{"compound": "Cs2 S4 Ta1 Tl1", "space_group": "Aem2", "method": "r²SCAN+rVV10", "formation energy from the elements [eV atom⁻¹]": -1.27}
{"compound": "Ba1 Bi1 La1 Ni1 O6", "space_group": "I4̄", "method": "r²SCAN+U", "formation energy from the elements [eV atom⁻¹]": -2.24}
{"compound": "B8 Cr1 Os1", "space_group": "P2₁2₁2", "method": "DFT-PBE", "formation energy from the elements [eV atom⁻¹]": -0.12}
{"compound": "Li3VO4", "space_group": "Pmn21", "method": "r²SCAN+U", "formation energy from the elements [eV atom⁻¹]": -2.50}
{"compound": "Br1 O2 P1", "space_group": "Cc", "method": "r²SCAN+rVV10", "formation energy from the elements [eV atom⁻¹]": -1.56}
{"compound": "NbMnH7", "space_group": "C2/c", "method": "DFT-r2SCAN", "formation energy from the elements [eV atom⁻¹]": 0.01}
{"compound": "Li3 O8 Tc2", "space_group": "R3̄m", "method": "DFT-PBE", "formation energy from the elements [eV atom⁻¹]": -1.67}
{"compound": "Li2RuSbO6", "space_group": "R-3", "method": "DFT-r2SCAN", "formation energy from the elements [eV atom⁻¹]": -1.64}
{"compound": "Tl2O3", "space_group": "P21", "method": "DFT-r2SCAN", "formation energy from the elements [eV atom⁻¹]": -0.72, "measured": "Tl2O3 (Ia-3): formation enthalpy -97.5 kcal/mol (298 K)"}
{"compound": "Hg1 I4 Tl2", "space_group": "P2₁", "method": "DFT-r2SCAN", "formation energy from the elements [eV atom⁻¹]": -0.59}
{"compound": "F3 Mg3 N1", "space_group": "Pm3̄m", "method": "r²SCAN+rVV10", "formation energy from the elements [eV atom⁻¹]": -2.85}
{"compound": "RhCd2", "space_group": "P4/mmm", "method": "DFT-r2SCAN", "formation energy from the elements [eV atom⁻¹]": -0.20}